{"compound": "bare copper(111)", "system": "reaction [C6H6N]* + HfCp2Cl2 → Cl* + [C6H6N]Hf(C5H5)2Cl (HfCp2Cl2 = dichlorobis(cyclopentadienyl)hafnium) at a full inhibitor layer of aniline (bound by aniline → C6H6N* + ½ H2; 5.4 per nm²), A = 1.48 nm², P = 10 Pa", "method": "transition-state theory on optB88-vdW//r²SCAN+rVV10", "remark": "not checked against measurements; a higher saddle may lie on the way; a surface atom is drawn up, over an unknown barrier; an inhibitor lifts off the surface, over an unknown barrier; an unconfirmed saddle; with estimated vibrations", "lg(r_net / s⁻¹) per site, competing pathways excluded, T = 150 °C": -14.4, "lg(r_net / s⁻¹) per site, competing pathways excluded, T = 250 °C": -11.9, "lg(r_net / s⁻¹) per site, competing pathways excluded, T = 350 °C": -10.1}
{"compound": "amorphous Si₃N₄ surface with 4.3 NH₂ nm⁻² and 4.3 NH nm⁻²", "system": "reaction [C2H3O2]* + Ti(NMe2)4 → NMe2* + [C2H3O2]Ti(NMe2)3 (Ti(NMe2)4 = tetrakis(dimethylamido)titanium) at a full inhibitor layer of acetic acid (bound by AcOH + NH2* → C2H3O2* + NH3; 4.3 per nm²), A = 1.16 nm², P = 10 Pa", "method": "transition-state theory on ωB97M-V//r²SCAN+rVV10", "remark": "not checked against measurements; its edge-sharing tetrahedra may be unusually reactive; one patch of a glass that a learned potential made; the slab has a lower form; with estimated vibrations", "lg(r_net / s⁻¹) per site, competing pathways excluded, T = 150 °C": -27.1, "lg(r_net / s⁻¹) per site, competing pathways excluded, T = 250 °C": -22.8, "lg(r_net / s⁻¹) per site, competing pathways excluded, T = 350 °C": -19.9}
{"compound": "methylated amorphous SiO₂ with 2.8 Si-CH₃/nm² and 1.4 OH/nm² (model of SiOCH)", "system": "reaction Ru(PhEt)(Et-chd) → Ru(PhEt)* + Et-chd (Ru(PhEt)(Et-chd) = (1-ethyl-1,4-cyclohexadiene)(ethylbenzene)ruthenium) at a full inhibitor layer of butylphosphonic acid (bound by BuPO3H2 + OH* → PC4H10O3* + H2O; 0.7 per nm²), A = 1.45 nm², P = 10 Pa", "method": "transition-state theory on optB88-vdW//r²SCAN+rVV10", "remark": "not checked against measurements; no saddle was found; one patch of a glass that a learned potential made; the products lie above the transition state; the slab may have a lower form; with estimated vibrations", "lg(r_net / s⁻¹) per site, competing pathways excluded, T = 150 °C": -36.6, "lg(r_net / s⁻¹) per site, competing pathways excluded, T = 250 °C": -29.6, "lg(r_net / s⁻¹) per site, competing pathways excluded, T = 350 °C": -24.8}
{"compound": "a-Al₂O₃ with a surface OH coverage of 7.2 per nm²", "system": "reaction O-H* + MoF6 → O-MoF5* + HF at a full inhibitor layer of ethanol (bound by EtOH + OH* → C2H5O* + H2O; 5.4 per nm²), A = 1.11 nm², P = 10 Pa", "method": "transition-state theory on r²SCAN+rVV10", "remark": "not checked against measurements; from a constrained structure, not a true saddle; one patch of a glass that a learned potential made; the slab has a lower form; with estimated vibrations", "lg(r_net / s⁻¹) per site, competing pathways excluded, T = 250 °C": 0.4, "lg(r_net / s⁻¹) per site, competing pathways excluded, T = 400 °C": 0.1, "lg(r_net / s⁻¹) per site, competing pathways excluded, T = 550 °C": -0.1}
{"compound": "O-covered TiN(111) (1 ML O in the sites the next N layer would occupy), 1/3 of the O carrying H", "system": "reaction O-H* + Mo(NMe2)4 → O-Mo(NMe2)3* + HNMe2 (Mo(NMe2)4 = tetrakis(dimethylamido)molybdenum), A = 0.93 nm², P = 10 Pa", "method": "transition-state theory on r²SCAN+rVV10", "remark": "this method missed its lab check on sticking probabilities; a lower, reacted state exists; from a constrained structure, not a true saddle; with estimated vibrations", "lg(r_net / s⁻¹) per site, competing pathways excluded, T = 150 °C": 4.2, "lg(r_net / s⁻¹) per site, competing pathways excluded, T = 250 °C": 4.1, "lg(r_net / s⁻¹) per site, competing pathways excluded, T = 350 °C": 3.5, "lg(r_net / s⁻¹) per site, competing pathways excluded, T = 450 °C": 2.6}
{"compound": "bare Mo(110)", "system": "reaction [S]* + MoO2Cl2 → Cl* + [S]MoO2Cl* at a full inhibitor layer of hexanethiol (bound by HexSH → C6H13* + S* + ½ H2; 2.6 per nm²), 1.54 nm² cell, gas at 10 Pa", "method": "transition-state theory on rev-vdW-DF2//r²SCAN+rVV10", "remark": "not checked against measurements; from a constrained structure, not a true saddle; the product can fall back, so it assumes a further step that takes 1 s; with estimated vibrations", "lg(r_net / s⁻¹) per site, competing pathways excluded, T = 250 °C": -2.6, "lg(r_net / s⁻¹) per site, competing pathways excluded, T = 400 °C": -2.1, "lg(r_net / s⁻¹) per site, competing pathways excluded, T = 550 °C": -3.4}
{"compound": "bare Ru(0001)", "system": "reaction Hf(NO3)4 → HfN4O12* (with its ring open) at a full inhibitor layer of acetylacetone (enol) (bound by Hacac → C5H7O2* + ½ H2; 2.5 per nm²), 1.57 nm² cell, gas at 10 Pa", "method": "transition-state theory on r²SCAN+rVV10", "remark": "not checked against measurements; from a constrained structure, not a true saddle; the adsorbed precursor is ionized, so this holds only at about one per cell; the inhibitors move aside, over an unknown barrier; the rate leaves out the wait in a deeper state, so may be far too fast; the top may be a constrained point on the way into the layer; with estimated vibrations", "lg(r_net / s⁻¹) per site, competing pathways excluded, T = 150 °C": 1.0, "lg(r_net / s⁻¹) per site, competing pathways excluded, T = 250 °C": 0.4, "lg(r_net / s⁻¹) per site, competing pathways excluded, T = 350 °C": 0.1}
{"compound": "bare tungsten(110)", "system": "reaction [C5H7O2]* + Mo(NtBu)2(NMe2)2 → NMe2* + [C5H7O2]Mo(NtBu)2(NMe2)* (Mo(NtBu)2(NMe2)2 = bis(tert-butylimido)bis(dimethylamido)molybdenum) at a full inhibitor layer of acetylacetone (enol) (bound by Hacac → C5H7O2* + ½ H2; 2.7 per nm²), A = 1.48 nm², P = 10 Pa", "method": "transition-state theory on rev-vdW-DF2//r²SCAN+rVV10", "remark": "not checked against measurements; a higher saddle may lie on the way; the product can fall back, so it assumes a further step that takes 1 s; with estimated vibrations", "lg(r_net / s⁻¹) per site, competing pathways excluded, T = 150 °C": -44.8, "lg(r_net / s⁻¹) per site, competing pathways excluded, T = 250 °C": -38.3, "lg(r_net / s⁻¹) per site, competing pathways excluded, T = 350 °C": -35.2}
{"compound": "amorphous TiO₂ (4.1 OH per nm²) that has undergone O-H* + MoO₂Cl₂ → O-MoO₂Cl* + HCl", "system": "reaction MoO2Cl* + H2 → MoHOCl(OH)*, A = 1.46 nm², P = 10 Pa", "method": "transition-state theory on HSE06-D3(BJ)//r²SCAN+rVV10", "remark": "not checked against measurements; one patch of a glass that a learned potential made; the precursor's own reaction is doubtful; the product can fall back, so it assumes a further step that takes 1 s; with estimated vibrations", "lg(r_net / s⁻¹) per site, competing pathways excluded, T = 150 °C": -17.0, "lg(r_net / s⁻¹) per site, competing pathways excluded, T = 250 °C": -13.4, "lg(r_net / s⁻¹) per site, competing pathways excluded, T = 350 °C": -12.6, "lg(r_net / s⁻¹) per site, competing pathways excluded, T = 450 °C": -12.5}
{"compound": "amorphous MoO₃ with 4.1 OH/nm² (model of the native oxide on Mo)", "system": "reaction O-H* + Ru(C6H6)(chd) → O-Ru(C6H6)(chd·H)* (Ru(C6H6)(chd) = (benzene)(1,3-cyclohexadiene)ruthenium), A = 1.46 nm², P = 10 Pa", "method": "transition-state theory on r²SCAN+rVV10", "remark": "this method missed its lab check on sticking probabilities; a lower path may exist; from a constrained structure, not a true saddle; its electronic state is in doubt; one patch of a glass that a learned potential made; the product can fall back, so it assumes a further step that takes 1 s; with estimated vibrations", "lg(r_net / s⁻¹) per site, competing pathways excluded, T = 150 °C": -6.5, "lg(r_net / s⁻¹) per site, competing pathways excluded, T = 250 °C": -2.9, "lg(r_net / s⁻¹) per site, competing pathways excluded, T = 350 °C": -2.0, "lg(r_net / s⁻¹) per site, competing pathways excluded, T = 450 °C": -3.7}
{"compound": "clean C54-TiSi₂(001)", "system": "reaction Hf(NMe2)4 → Hf(NMe2)3* + NMe2* (Hf(NMe2)4 = tetrakis(dimethylamido)hafnium) at a full inhibitor layer of trimethoxy(propyl)silane (bound by Si(nPr)(OMe)3 → SiC5H13O2* + CH3O*; 1.3 per nm²), A = 1.57 nm², P = 10 Pa", "method": "transition-state theory on optB88-vdW//r²SCAN+rVV10", "remark": "not checked against measurements; from a constrained structure, not a true saddle; the slab has a lower form; with estimated vibrations", "lg(r_net / s⁻¹) per site, competing pathways excluded, T = 150 °C": -19.9, "lg(r_net / s⁻¹) per site, competing pathways excluded, T = 250 °C": -17.5, "lg(r_net / s⁻¹) per site, competing pathways excluded, T = 350 °C": -16.0}
{"compound": "a-Ta₂O₅ with a surface OH coverage of 4.7 per nm²", "system": "reaction O-H* + MoO2Cl2 → O-MoO2Cl* + HCl at a full inhibitor layer of butanethiol (bound by BuSH + OH* → C4H9S* + H2O; 3.1 per nm²), less one molecule per cell,, A = 1.27 nm², P = 10 Pa", "method": "transition-state theory on rev-vdW-DF2//r²SCAN+rVV10", "remark": "not checked against measurements; an unconfirmed saddle; one patch of a glass that a learned potential made; the separated products may be too high; the slab has a lower form; with estimated vibrations", "lg(r_net / s⁻¹) per site, competing pathways excluded, T = 250 °C": 1.9, "lg(r_net / s⁻¹) per site, competing pathways excluded, T = 400 °C": 1.3, "lg(r_net / s⁻¹) per site, competing pathways excluded, T = 550 °C": 1.1}
{"compound": "a-Si₂N₂O (NH₂: 1.7 nm⁻², OH: 3.4 nm⁻², NH: 3.4 nm⁻²)", "system": "reaction N-H* + BCl3 → N-BCl2* + HCl, A = 1.18 nm², P = 10 Pa", "method": "transition-state theory on rev-vdW-DF2//r²SCAN+rVV10", "remark": "this method missed its lab check on sticking probabilities; includes a surface proton's move; its edge-sharing tetrahedra may be unusually reactive; one patch of a glass that a learned potential made; the adsorbed by-product has given its proton to another atom; the slab has a lower form; with estimated vibrations", "lg(r_net / s⁻¹) per site, competing pathways excluded, T = 150 °C": 4.3, "lg(r_net / s⁻¹) per site, competing pathways excluded, T = 250 °C": 4.3, "lg(r_net / s⁻¹) per site, competing pathways excluded, T = 350 °C": 4.3, "lg(r_net / s⁻¹) per site, competing pathways excluded, T = 450 °C": 4.1}
{"compound": "amorphous HfO2 with 6.7 OH per nm²", "system": "reaction O-H* + Hf(MeCp)2Me(OMe) → O-Hf(MeCp)2(OMe)* + CH4 (Hf(MeCp)2Me(OMe) = methoxo(methyl)bis(methylcyclopentadienyl)hafnium) at a full inhibitor layer of trimethoxy(propyl)silane (bound by Si(nPr)(OMe)3 + H* → SiC5H13O2* + CH4O; 2.5 per nm²), less one molecule per cell,, 1.19 nm² cell, gas at 10 Pa", "method": "transition-state theory on ωB97M-V//r²SCAN+rVV10", "remark": "not checked against measurements; a spectator ligand has slipped on or left its metal; one patch of a glass that a learned potential made; with estimated vibrations", "lg(r_net / s⁻¹) per site, competing pathways excluded, T = 150 °C": -15.8, "lg(r_net / s⁻¹) per site, competing pathways excluded, T = 250 °C": -13.7, "lg(r_net / s⁻¹) per site, competing pathways excluded, T = 350 °C": -12.3}
{"compound": "Si(100)-2×1:Cl, with a single Cl on every dimer atom", "system": "reaction HfCl4 → HfCl3* + Cl* (opening one of the surface's Si-Si bonds), A = 1.18 nm², P = 10 Pa", "method": "transition-state theory on HSE06-D3(BJ)//r²SCAN+rVV10", "remark": "r2SCAN+rVV10 missed its lab check on sticking probabilities; a higher saddle may lie on the way; a lower path may exist; the product can fall back, so it assumes a further step that takes 1 s; the saddle covers only part of the step; with estimated vibrations", "lg(r_net / s⁻¹) per site, competing pathways excluded, T = 150 °C": -33.2, "lg(r_net / s⁻¹) per site, competing pathways excluded, T = 250 °C": -29.2, "lg(r_net / s⁻¹) per site, competing pathways excluded, T = 350 °C": -26.5, "lg(r_net / s⁻¹) per site, competing pathways excluded, T = 450 °C": -24.5}
{"compound": "Ge(100)-(2×1), with one H on each dimer atom", "system": "reaction Ge-H* + GeCl4 → Ge-Cl* + GeHCl3, 1.28 nm² cell, gas at 10 Pa", "method": "transition-state theory on rev-vdW-DF2//r²SCAN+rVV10", "remark": "this method missed its lab check on sticking probabilities; with estimated vibrations", "lg(r_net / s⁻¹) per site, competing pathways excluded, T = 150 °C": -7.9, "lg(r_net / s⁻¹) per site, competing pathways excluded, T = 250 °C": -6.3, "lg(r_net / s⁻¹) per site, competing pathways excluded, T = 350 °C": -5.2, "lg(r_net / s⁻¹) per site, competing pathways excluded, T = 450 °C": -4.4}
{"compound": "AlN(0001), with NH2 on three in four of the top Al atoms and NH3 on the rest, carrying the product of N-H* + RuO4 → N-RuO3(OH)*", "system": "reaction RuO3(OH)* + H2 → RuHO2(OH)2*, 1.00 nm² cell, gas at 10 Pa", "method": "transition-state theory on optB88-vdW//r²SCAN+rVV10", "remark": "not checked against measurements; other bonds change too; the polar slab has an unscreened field; the product can fall back, so it assumes a further step that takes 1 s; the reference surface relaxed to a lower form; the surface rearranged as it relaxed; with estimated vibrations", "lg(r_net / s⁻¹) per site, competing pathways excluded, T = 150 °C": -21.0, "lg(r_net / s⁻¹) per site, competing pathways excluded, T = 250 °C": -18.0, "lg(r_net / s⁻¹) per site, competing pathways excluded, T = 350 °C": -16.8, "lg(r_net / s⁻¹) per site, competing pathways excluded, T = 450 °C": -15.9}
{"compound": "hydroxylated (1̄11) surface of monoclinic ZrO₂, with 4.5 bridging OH groups per nm²", "system": "reaction O-H* + Ru(tmm)(CO)3 → O-Ru(CO)3(tmm·H)* (Ru(tmm)(CO)3 = tricarbonyl(trimethylenemethane)ruthenium) at a full inhibitor layer of (dimethylamino)trimethylsilane (bound by SiMe3(NMe2) + H* → SiC3H9* + C2H7N; 3.0 per nm²), less one molecule per cell,, A = 1.33 nm², P = 10 Pa", "method": "transition-state theory on optB88-vdW//r²SCAN+rVV10", "remark": "not checked against measurements; the product can fall back, so it assumes a further step that takes 1 s; with estimated vibrations", "lg(r_net / s⁻¹) per site, competing pathways excluded, T = 150 °C": -11.4, "lg(r_net / s⁻¹) per site, competing pathways excluded, T = 250 °C": -11.8, "lg(r_net / s⁻¹) per site, competing pathways excluded, T = 350 °C": -12.1}
{"compound": "amorphous InGaZnO4 with 6.9 OH per nm²", "system": "reaction OH* + aniline → NHPh* + H2O, 1.16 nm² cell, gas at 10 Pa", "method": "transition-state theory on optB88-vdW//r²SCAN+rVV10", "remark": "r2SCAN+rVV10 missed its lab check on sticking probabilities; one patch of a glass that a learned potential made; other bonds change too; the slab has a lower form", "lg(r_net / s⁻¹) per site, competing pathways excluded, T = 150 °C": -0.2, "lg(r_net / s⁻¹) per site, competing pathways excluded, T = 250 °C": 0.3, "lg(r_net / s⁻¹) per site, competing pathways excluded, T = 350 °C": 0.7, "lg(r_net / s⁻¹) per site, competing pathways excluded, T = 450 °C": 1.0}